r2SCAN run on rhombohedral YNi12B6 (R-3m, rhombohedral) finished: average volume per atom = 9.9 Å³/atom
r2SCAN run on monoclinic CsCr3As3 (P2_1/m, monoclinic), treated as non-magnetic finished: average volume per atom = 23.9 Å³/atom
PBE run on rhombohedral Ag2FeNbO6 (R3, rhombohedral) finished: average volume per atom = 12.7 Å³/atom
r2SCAN run on orthorhombic KScBr4 (Cmc2_1, orthorhombic) finished: average volume per atom = 33.2 Å³/atom
r2SCAN run on hexagonal KBa2Cd3Pb3 (P6_3/mcm, hexagonal) finished: average volume per atom = 35.1 Å³/atom
r2SCAN+rVV10 run on orthorhombic MgAlPSe (Pmn2_1, orthorhombic) finished: average volume per atom = 23.0 Å³/atom
r2SCAN run on Mn2Fe6O11 (P1) finished: average volume per atom = 10.6 Å³/atom
PBEsol run on tetragonal Tb2Mg7Ru (P4/mmm, tetragonal) finished: average volume per atom = 22.9 Å³/atom
r2SCAN run on cubic Rh5Pd3P4 (P-43m, cubic) finished: average volume per atom = 14.3 Å³/atom
r2SCAN+rVV10 run on monoclinic W3O4Cl8 (P2, monoclinic) finished: average volume per atom = 21.9 Å³/atom
r2SCAN run on rhombohedral Y3RhAl5 (R3m, rhombohedral) finished: average volume per atom = 19.5 Å³/atom
r2SCAN run on trigonal NaBiNi2O6 (P312, trigonal) finished: average volume per atom = 13.3 Å³/atom